## F-terminated Si(100)-(2×1) (one F per dimer atom), one impact of a neutral 25 eV Ne atom, normal incidence, aim point 0.1 Å from the highest-lying Si, line–atom distances 0.59 Å (F, 1.5 Å above top) and 0.10 Å (Si, at top), 0 K slab, at the peak of the force on the projectile
r²SCAN molecular dynamics results
remark: one trajectory, not a mean
force on the projectile: 43.3 eV/Å
distance from the projectile to the nearest F atom: 1.31 Å
depth of the projectile (below the host's highest atom, negative above it): -2.45 Å
kinetic energy of the projectile: 9.32 eV

## (110) face of tungsten, initially clean, with 14.2 F per nm² added, one impact of a neutral 15 eV Ar atom, incident along the normal, on a line that passes 1.68 Å from F 1.6 Å above the top and 1.37 Å from F 1.3 Å above the top, slab at 0 K, at the moment of the greatest force on the projectile
r²SCAN molecular dynamics results
remark: one trajectory, not a mean
force on the projectile: 11.0 eV/Å
distance from the projectile to the nearest F atom: 1.97 Å
depth of the projectile (below the host's highest atom, negative above it): -1.37 Å
kinetic energy of the projectile: 0.23 eV

## free sheet of graphene, one impact of a neutral 5 eV Cl atom, incident along the normal, aimed at a point 0.1 Å from the highest C atom, on a line that passes 0.10 Å from C at the top and 1.36 Å from C at the top, slab at 0 K, at the moment of the greatest force on the projectile
r²SCAN molecular dynamics results
remark: one trajectory, not a mean
force on the projectile: 17.1 eV/Å
distance from the projectile to the nearest C atom: 1.48 Å
depth of the projectile (below the host's highest atom, negative above it): -1.56 Å
kinetic energy of the projectile: 1.25 eV

## β-Si3N4(0001) with 6.0 NH2 and 6.0 NH per nm², after adding 2.7 HCl per nm², one impact of a neutral 25 eV Ar atom, incident along the normal, aimed at a point 0.1 Å from the highest Si atom, on a line that passes 1.66 Å from H 4.3 Å above the top and 1.73 Å from N 3.3 Å above the top, slab at 0 K, at the moment of the greatest force on the projectile
r²SCAN molecular dynamics results
remark: one trajectory, not a mean
force on the projectile: 15.9 eV/Å
distance from the projectile to the nearest H atom: 1.78 Å
depth of the projectile (below the host's highest atom, negative above it): -1.56 Å

## chlorinated monoclinic HfO2(-111), with 2.3 terminal Cl and 6.9 bridging Cl per nm², one impact of a neutral 15 eV Ar atom, incident along the normal, aimed at a point 0.1 Å from the middle of the widest gap between the top atoms, on a line that passes 0.14 Å from O 0.6 Å below the top and 1.89 Å from Hf 0.1 Å below the top, slab at 0 K, at the moment of the greatest force on the projectile
r²SCAN molecular dynamics results
remark: one trajectory, not a mean
force on the projectile: 12.6 eV/Å
distance from the projectile to the nearest O atom: 1.97 Å
depth of the projectile (below the host's highest atom, negative above it): -1.08 Å

## unsupported monolayer h-BN, one impact of a neutral 25 eV H atom, incident along the normal, on a line that passes 0.71 Å from B at the top and 0.73 Å from N at the top, slab at 0 K, at the moment of the greatest force on the projectile
r²SCAN molecular dynamics results
remark: one trajectory, not a mean
force on the projectile: 25.0 eV/Å
distance from the projectile to the nearest B atom: 0.79 Å
depth of the projectile (below the host's highest atom, negative above it): -0.34 Å
kinetic energy of the projectile: 14.31 eV

## bare Cu(100), one impact of a neutral 50 eV Ar atom, incident along the normal, on a line that passes 0.95 Å from Cu at the top and 1.75 Å from Cu at the top, slab at 0 K, at the moment of the greatest force on the projectile
r²SCAN molecular dynamics results
remark: one trajectory, not a mean
force on the projectile: 72.0 eV/Å
distance from the projectile to the nearest Cu atom: 1.36 Å
depth of the projectile (below the host's highest atom, negative above it): -0.78 Å
kinetic energy of the projectile: 25.67 eV

## single-layer WS₂, one impact of a neutral 15 eV Ar atom, polar angle 0°, aim offset 0.1 Å from the middle of the largest open gap between the top atoms, incoming line 1.73 Å from S (top) and 1.87 Å from S (top), 0 K substrate, at the moment the projectile feels the largest force
r²SCAN molecular dynamics results
remark: one trajectory, not a mean
force on the projectile: 12.5 eV/Å
distance from the projectile to the nearest S atom: 2.12 Å
depth of the projectile (below the host's highest atom, negative above it): -0.85 Å
kinetic energy of the projectile: 4.85 eV